Computed values

| Crystal | Case | Functional | Remark | Result |
|---|---|---|---|---|
| gaseous ZrCl(OEt) | name: chloro(ethoxo)zirconium | ωB97X-D3(BJ) | a ground state's spin is unsure | zero-point energy 1.942 eV |
| wurtzite AlN with Sr on 4.17% of the cation sites and Ge on 4.17% of the cation sites | stress-free, one quasi-random Al44Sr2Ge2N48 cell, single domain | r2SCAN+rVV10 | - | clamped-ion contribution to the piezoelectric constant e33 -0.45 C/m²; internal-strain contribution to the piezoelectric constant e33 1.94 C/m²; C33 at fixed internal atomic coordinates 452 GPa |
| free pair of neutral zirconium and platinum atoms | lowest-lying state found, central collision (b = 0), energy in the centre-of-mass frame | scalar-relativistic LDA | not checked against measurements | r_min(E = 300 eV) 0.951 Å; r_min(E = 1000 eV) 0.719 Å; r_min(E = 3000 eV) 0.526 Å |
| an O vacancy in amorphous In-Zn oxide (In:Zn = 1:2) | 156-atom sample no. 1, Fermi level at the conduction band minimum, against ½O2 | HSE06 (relaxed in HSE06) | a learned potential made the glass; not checked against measurements | defect formation energy at the lowest-energy site, q = +2 1.70 eV; defect formation energy at the lowest-energy site, q = 0 2.63 eV |